First-principles data

Compound & Symmetry & Case & Theory & Remark & Result \\
\hline
Fe$_5$Ge$_2$ & Ibam, no. 72 & +1% biaxial strain in the (001) plane & DFT (r2SCAN) & doubtful: it relaxed to a cell whose proportions differ from the given one's by over 8% & electronic DOS in a window of about ±0.4 eV centered on the Fermi energy 0.579 states/eV per atom; spin polarization P close to the Fermi level -40.85 %; largest local spin magnetic moment μ$_{spin}$ 2.835 Bohr magnetons; strain energy per atom 2.225 meV per atom; mean in-plane stress σ$_∥$ (positive = tensile) 2.711 GPa \\
Sc$_4$BiSe$_3$ & Cmmm, no. 65 & - & DFT (r2SCAN) & - & electronic DOS in a window of about ±0.4 eV centered on the Fermi energy 0.533 states/eV per atom; energy relative to the ordered I4/mmm structure -23.39 meV per atom \\
GaB$_5$P$_6$ & P3m1, no. 156 & - & DFT (PBEsol) & - & electronic DOS in a window of about ±0.4 eV centered on the Fermi energy 0.108 states/eV per atom \\
IrCo$_3$Ni & Imm2, no. 44 & +2% biaxial strain in the (010) plane, other dimensions held & rVV10 & - & electronic DOS in a window of about ±0.4 eV centered on the Fermi energy 1.428 states/eV per atom; largest local spin magnetic moment μ$_{spin}$ 1.756 Bohr magnetons; strain energy per atom 13.85 meV per atom; mean in-plane stress σ$_∥$ (positive = tensile) 8.738 GPa \\